First-principles data

Task: estimate the r²SCAN result for one extra Au atom in hexagonal ZrB$_{2}$ (space group P6/mmm, hexagonal) (having taken the site of one B, which it pushed off).
Answer: μ(Au) 0 Bohr magnetons, relaxation volume 30.4 Å3, shortest Au-B interatomic distance 2.09 Å and shortest Au-Zr interatomic distance 2.68 Å